Simulation summary

r2SCAN+rVV10 predicts that the (130) surface of V3SiN (Cmcm) has a surface energy γ of 1.9 J/m².